r2SCAN ΔSCF gives the V_Al–V_N complex in AlN (charge 0, atom: Al with 4 N at 1.81 to 2.28 Å, 2.6 Å from the defect) (remark: such values missed their lab check, which had only other elements) a change in aluminum 2p binding energy from its perfect-crystal value of 0.72 eV, an initial-state term of ΔE_B(Al 2p) (defective minus perfect crystal) of 0.72 eV and a core-hole screening component of the aluminum 2p XPS chemical shift vs. the defect-free crystal of 0.00 eV.
r2SCAN ΔSCF gives the N_O–H_i complex in α-Al2O3 (R-3c) (charge 0, atom: Al with 5 O at 1.85 to 2.02 Å and 1 N at 1.88 Å, 1.9 Å from the defect) (remark: such values missed their lab check, which had only other elements) a change in aluminum 2p binding energy from its perfect-crystal value of -0.40 eV, an initial-state term of ΔE_B(Al 2p) (defective minus perfect crystal) of -0.33 eV and a core-hole screening component of the aluminum 2p XPS chemical shift vs. the defect-free crystal of -0.07 eV.